First-principles data

When Al3CdY3Ge2 (P-62m) is calculated with PET-MAD-S 1.6 (machine-learned potential), the lowest zone-centre optic mode frequency (negative when imaginary) is 84.43 cm-1.